Computed values

Q: What does r2SCAN+rVV10 give for the etch step (*Si)2SiCl2 + Cl2(g) → (*Si)SiCl3 + *SiCl (Cl2 breaking the Si-Si back bond; once the site has reacted with 1 HCl) on Si(111) covered by 1 ML H (one per top Si atom) (surface area of 1.15 nm² per cell) (remark: not checked against measurements)?
A: The ΔE_ads before reaction (negative if bound) is -0.24 eV and the energy of reaction at the most stable site found, referenced to the separated reactants is -2.08 eV.